crystal	symmetry	case	method	result
Y2Sc3In2N7	I4mm	C substituting for N (next to 1 In and 5 Sc), 14.3% C	SCAN+rVV10	calculated gap between filled and empty levels 0.000 eV
scheelite-type CaMoO4	I41/a	Al substituting for Mo, 25% Al	HISS	calculated gap between filled and empty levels 0.942 eV; net spin moment of the cell 3 μB; largest spin moment on one atom 0.653 μB